## Al2C3Nb5 (space group R-3m)
r2SCAN results
states at the Fermi level: 0.29 per eV per atom

## FePd9Ga2 (space group P4/mmm)
r2SCAN results
states at the Fermi level: 0.72 per eV per atom

## AuCuNi (space group Cmcm)
r2SCAN results
states at the Fermi level: 0.58 per eV per atom

## B29Na2 (space group Imm2)
r2SCAN results
states at the Fermi level: 0.099 per eV per atom

## NiRu2 (space group Cmcm)
r2SCAN results
states at the Fermi level: 1.12 per eV per atom

## AlFeMnTa (space group F-43m)
r2SCAN results
states at the Fermi level: 0.38 per eV per atom

## CuFeSe4 (space group P2/m)
r2SCAN results
states at the Fermi level: 0.34 per eV per atom

## Hg2TcF5 (space group C2/m)
r2SCAN+rVV10 results
states at the Fermi level: 0.11 per eV per atom

## Hf4Ir2Mn (space group R-3m)
r2SCAN results
states at the Fermi level: 0.56 per eV per atom

## Ga3Ir2RhZn3 (space group P-62m)
r2SCAN results
states at the Fermi level: 0.38 per eV per atom

## MnSbSe2 (space group P2_1/m)
r2SCAN+rVV10 results
states at the Fermi level: 0.31 per eV per atom

## CuGeHf (space group I4/mmm)
r2SCAN results
states at the Fermi level: 0.24 per eV per atom

## MnRhZn (space group Cm)
r2SCAN results
states at the Fermi level: 0.35 per eV per atom

## GaTe3Y4 (space group Cmmm)
r2SCAN+rVV10 results
states at the Fermi level: 0.32 per eV per atom

## BBaNRh (space group P4/nmm)
r2SCAN results
states at the Fermi level: 0.52 per eV per atom

## ordered Mg0.5Zn2.5Ga (space group Immm)
r2SCAN results
states at the Fermi level: 0.26 per eV per atom

## Hf3InTc2 (space group P4/mmm)
r2SCAN results
states at the Fermi level: 0.45 per eV per atom

## MgSi (space group P21/m)
r2SCAN results
states at the Fermi level: 0.21 per eV per atom

## Ba6BiGa2 (space group Immm)
r2SCAN results
states at the Fermi level: 0.39 per eV per atom

## C2CeCo (space group Cc)
r2SCAN results
states at the Fermi level: 0.65 per eV per atom

## MgPt2Sc2 (space group P4/mbm)
r2SCAN results
states at the Fermi level: 0.78 per eV per atom

## CuLa2N2 (space group I4/mmm)
r2SCAN results
states at the Fermi level: 0.30 per eV per atom

## H9KReSr (space group Pnma)
r2SCAN results
states at the Fermi level: 0.12 per eV per atom

## La3Au4Si4 (space group Immm)
r2SCAN results
states at the Fermi level: 0.36 per eV per atom